| crystal | system | theory | remark | lower limit of log10 r$_{uptake}$(Cu(111)) − log10 r$_{uptake}$(HfO$_{2}$) at 150 °C | lower limit of log10 r$_{uptake}$(Cu(111)) − log10 r$_{uptake}$(HfO$_{2}$) at 250 °C | lower limit of log10 r$_{uptake}$(Cu(111)) − log10 r$_{uptake}$(HfO$_{2}$) at 350 °C | upper estimate of log10 of the uptake rate on Cu(111) relative to HfO$_{2}$ at 150 °C | upper estimate of log10 of the uptake rate on Cu(111) relative to HfO$_{2}$ at 250 °C | upper estimate of log10 of the uptake rate on Cu(111) relative to HfO$_{2}$ at 350 °C |
|---|---|---|---|---|---|---|---|---|---|
| clean Cu(111) surface versus an a-HfO$_{2}$ surface with 6.7 OH groups per nm² | initial uptake of bis(cyclopentadienyl)dimethylhafnium after the inhibitor bis(dimethylamino)dimethylsilane (100 Pa; a full layer wherever it stays), precursor partial pressure 10 Pa | transition-state theory on r2SCAN+rVV10 (no better than guessing on published processes) | this method missed its lab check on sticking probabilities; first steps on ideal surfaces, not a film's selectivity; one patch of a glass that a learned potential made; the limits are for a further step that takes 1 s or no time; this approach missed its lab check on selectivity; uptake on Cu(111) may be too high; uptake on HfO2 is rough | 17.0 | 12.6 | 10.7 | 21.7 | 17.7 | 15.0 |